compound & system & theory & remark & shortest hydrogen bond donated by surface O-H groups, H···F distance [angstrom] & maximum change in Cl–F bond length upon adsorption [angstrom] \\
\hline
ClF3 adsorbate on a dried a-SiO2 slab with strained, exposed Si and 1.4 free OH groups/nm² & 0.69 intact molecules per nm² & r2SCAN+rVV10 & one small patch, and a learned potential made the glass; the surface is metastable, as it has a lower form; at best metastable, as a reacted form is lower in r2SCAN+rVV10 & 1.84 & 0.052 \\